Simulation summary

formula	space group	system	theory	remark	E_form [eV]
cubic Cs2AgFeCl6 (caesium silver iron chloride)	Fm-3m	neutral Ag self-interstitial, supercell size: 40 atoms, reference: pure elements	DFT-PBEsol	not the ground state	1.06
TiSn3S6Se2	P-3m1	neutral Sn vacancy (next to 3 S and 3 Se), 36-atom cell, from the pure elements	r2SCAN+D3(BJ)	-	2.16